Simulation summary

r²SCAN predicts that the Σ83 (992)[1-10] symmetric tilt grain boundary in bcc W has a minimum W-W distance of 2.47 Å.